ScLaAgCu (F-43m) was studied in HSE06 (remark: doubtful: it includes the strain energy of another functional's geometry), where its ΔHf equals -0.16 eV per atom.
Within PBEsol, CsKS (R-3m) is found to have a ΔHf of -1.07 eV per atom.
ReFe4 (I4/mmm) was studied in PET-OMat-S (machine-learned potential), where its ΔHf equals 0.02 eV per atom.
MoRu3 (P63/mmc) was studied in r2SCAN, where its ΔHf equals -0.06 eV per atom.